Q: What does DFT-LDA give for Pb2TaO4 [I4/mmm]?
A: The formation energy per atom is -2.15 eV per atom.

Q: What does PET-OMAD-S+D3(BJ) (machine-learned potential) give for C2H4N2Se2 [P21/c] (remark: doubtful: it relaxed to a cell whose proportions differ from the given one's by over 8%)?
A: The atomic volume is 11.9 Å^3/atom.

Task: estimate the DFT (PBEsol) result for PbHfS3 [R-3].
Answer: optical absorption threshold at 10 per micron 1.955 eV, reflectance R at λ = 589 nm 40.78 %, n at 589 nm 4.377, k (589 nm) 0.808, n at 193 nm 1.876 and k (193 nm) 1.666

Task: estimate the rVV10 result for C5H12N2S [P21/c].
Answer: reciprocal of the direction-averaged inverse hole effective mass 3.098 m_e

Q: What does TPSS give for TaRh2Al5 [I4/mmm]?
A: The calculated band gap is 0.00 eV.

Q: What does SevenNet-l3i5 (machine-learned potential) give for Sc4IrCo3 [P4/mmm]?
A: The second-order elastic constant C44 is 19.72 GPa, the Poisson's ratio νH in the Hill approximation is 0.402, the speed of sound (longitudinal, polycrystalline) is 4.887 km/s, the transverse wave speed cT in a polycrystalline solid is 1.977 km/s and the Debye temperature from elastic constants is 266.4 K.

Q: What does TM give for Ta3Co5 [Cmmm] (under uniaxial strain of -3.6% in the [010] direction)?
A: The average DOS within approximately ±0.2 eV of the Fermi level is 0.908 states/eV per atom.

Task: estimate the BEEF-vdW result for Nb5WC3N3 [P3m1] (-2.25% (10-10) biaxial strain, out-of-plane dimension fixed).
Answer: average DOS within approximately ±0.4 eV of the Fermi level 0.368 states/eV per atom

Q: What does SCAN give for GaAlBAs3 [Cm]?
A: The formation energy per atom is -0.24 eV per atom.

Q: What does DFT-LDA give for HfTa2Pt2S10 [C2/m]?
A: The average DOS within approximately ±0.4 eV of the Fermi level is 0.298 states/eV per atom.

Q: What does PET-OMat-S (machine-learned potential) give for Ni6InSb [P4/mmm] (remark: without LO-TO splitting)?
A: The ω_max(Γ) is 250 1/cm.

Task: estimate the MACE-MPA-0 (machine-learned potential) result for SrMn3O4 [Cmmm].
Answer: lowest zone-center optical phonon frequency (negative if imaginary) 76.07 1/cm

Task: estimate the optB88-vdW result for HfZrI4Cl2 [C2] ((001) in-plane biaxial strain of +1%).
Answer: E(ε) − E(0) 0.819 meV atom⁻¹ and half-trace of the in-plane stress tensor (compression negative) 0.363 GPa

Q: What does MN12-SX give for Na3AsS4 [I-43m]?
A: The electron effective mass m* is 0.59 m_e.

Task: estimate the r2SCAN meta-GGA result for Na2CdMnCl6 [R3].
Answer: electron effective mass m* 0.47 m_e

Task: estimate the HSE06 hybrid DFT result for Ba2LaBiO6 [R-3].
Answer: calculated band gap 3.78 eV
Experiment gives Ba2LaBiO6 (phase not stated) an optical gap of 1.77 eV (powder, square-root (indirect-type) extrapolation, diffuse reflectance).